crystal & space group & case & functional & remark & result \\
\hline
La$_{2}$Y$_{3}$ & R-3m, #166 & - & vdW-DF2 & - & average volume per atom 36 Å3/atom \\
Ti$_{4}$AlGeC$_{2}$ & P-6m2, #187 & neutral Al-on-Ti antisite (site 1 of 2), 32-atom cell & DFT (r2SCAN) & - & mean radial shift ⟨Δr⟩ of the defect's first neighbours (negative if inward) 0.022 angstrom; largest displacement of a host atom 0.022 angstrom \\
CsRbAuP & Amm2, #38 & - & hybrid DFT (HSE06) & - & theoretical widest gap in the density of states around E$_{F}$ 1.285 eV; theoretical HOMO-LUMO gap 1.285 eV \\
Ba$_{2}$GaBi$_{5}$ & I4mm, #107 & Sn substituting for Bi (12-fold site), 1 in 20 & PET-OMat-S (machine-learned potential) & - & ΔE$_{sub}$ -0.1 eV \\
ordered Mg$_{0.5}$Cd$_{0.25}$Zn$_{0.25}$O & Cmmm, #65 & - & PBEsol+U & - & effective mass of electrons 0.21 m_0 \\
HCoOCl & P6$_{3}$mc, #186 & (11-20) surface, 8.2 Å film & hybrid DFT (HSE06) & - & E$_{vac}$ − E$_{VBM}$ 7.5 eV \\
CaAu$_{2}$Al & Pnma, #62 & (100) surface, 7.5 Å film & vdW-DF2 & - & WF 4.5 eV \\
ZrMoS$_{4}$ & P-3m1, #164 & neutral native S interstitial, 48-atom cell, from the pure elements & DFT (r2SCAN) & doubtful: it includes the strain energy of another functional's geometry & energy of formation 1.9 eV \\
K2NaNbSe4 & I-42m & (001) surface, 10.9 Å film & HISS & - & theoretical E$_{g}$ 2.6 eV \\
KCdAs & P4/nmm, #129 & - & hybrid DFT (HSE06) & - & average volume per atom 28 Å3/atom \\
PdIn$_{4}$ & P4/nbm, #125 & (001) surface, 17.4 Å film & DFT (PBEsol) & - & γ$_{surf}$ 0.5 J/m2 \\
Sn$_{2}$Ge$_{5}$Si$_{5}$ & P-4m2, #115 & neutral Cu in an interstitial position, 48-atom cell, from the pure elements & AM05 & doubtful: it includes the strain energy of another functional's geometry & energy of formation 1.2 eV \\
Sc6O5 & C2/m & neutral O vacancy (site 2 of 3), 33-atom cell & hybrid DFT (HSE06) & - & average DOS within approximately ±0.4 eV of the Fermi level 0.405 states/eV per atom \\
SbAlTe$_{3}$ & P-1, #2 & Sn substituting for Sb, 1 in 6 & hybrid DFT (HSE06) & - & theoretical widest gap in the density of states around E$_{F}$ 0.327 eV; theoretical HOMO-LUMO gap 0.000 eV \\
Ga$_{4}$BP$_{4}$Sb & R3m, #160 & (11-20) surface, 3.8 Å film & HISS & - & theoretical E$_{g}$ 2.3 eV \\
plutonium(III) oxysulfide & P-3m1, #164 & (10-11) surface, 8.8 Å film & TASK & - & magnetic moment per atom 2.0 μ_B/atom \\
BeTlBr$_{3}$ & C2/m, #12 & - & DFT (PBEsol) & without LO-TO splitting & ω$_{max}$(Γ) 542 1/cm \\
WHfS$_{4}$ & C2/m, #12 & - & r2SCAN+rVV10 & - & enthalpy of formation -1.2 eV per atom \\
PdAu$_{2}$Al$_{6}$ & Immm, #71 & (001) surface, 12.6 Å film & HSEsol+SOC & - & WF 4.6 eV \\
Mn2TiSe4 & Cm & - & DFT (LDA) & - & magnetic moment per atom 1.3 μ_B/atom \\
Sr2Au4InSi3 & P-4m2 & neutral Au vacancy (site 1 of 3), 30-atom cell, from the pure elements & PET-OMat-S (machine-learned potential) & - & energy of formation 1.1 eV \\
Mg$_{2}$IrSi$_{2}$ & P4/mbm, #127 & neutral missing Mg atom, 40-atom cell & DFT (r2SCAN) & - & average DOS within approximately ±0.4 eV of the Fermi level 0.226 states/eV per atom \\
PtNiAl$_{2}$ & I-4m2, #119 & neutral Al-on-Pt antisite, 36-atom cell & DFT (r2SCAN) & - & mean radial shift ⟨Δr⟩ of the defect's first neighbours (negative if inward) -0.024 angstrom; largest displacement of a host atom 0.262 angstrom \\
CoCuIn$_{2}$ & P6/mmm, #191 & neutral Cu-on-In antisite (next to 6 Co), 36-atom cell & PBEsol+DMFT & - & maximum dynamically screened moment of a d shell in the paramagnetic state 0.943 Bohr magnetons; largest instantaneous d-electron local moment 1.612 Bohr magnetons \\
Ag$_{7}$In & Fm-3m, #225 & Al substituting for In, 1 in 4 & PET-OMAD-S (machine-learned potential) & - & ΔE$_{sub}$ -0.2 eV \\
ordered Sn$_{1.25}$Ge$_{0.25}$Si$_{0.5}$C & P1, #1 & - & DFT (r2SCAN) & - & enthalpy of formation 0.6 eV per atom \\
BaSrZnAl & R3m & (11-20) surface, 8.9 Å film & DFT (r2SCAN) & - & average DOS within approximately ±0.2 eV of the Fermi level 1.097 states/eV per atom \\
CoAgAl & I4mm & - & DFT (PBEsol) & without LO-TO splitting & ω$_{max}$(Γ) 315 1/cm \\
Sr$_{2}$Rh$_{4}$CuSb$_{3}$ & P-4m2, #115 & neutral Kr in an interstitial position, 30-atom cell & DFT (r2SCAN) & - & average DOS within approximately ±0.4 eV of the Fermi level 0.606 states/eV per atom \\
HfAuAg & - & (110) film, about 8 Å thick, with Hg for the outermost Ag & hybrid DFT (HSE06) & - & WF 4.5 eV \\
SrPtGa & P-6m2, #187 & (11-20) surface, 6.5 Å film & hybrid DFT (HSE06) & - & WF 3.2 eV \\
ordered TaWS$_{1.5}$Se$_{2.5}$ & Pm, #6 & neutral native Se interstitial, 24-atom cell, from the pure elements & HSE06+D3(BJ) & doubtful: it includes the strain energy of another functional's geometry & energy of formation 1.5 eV \\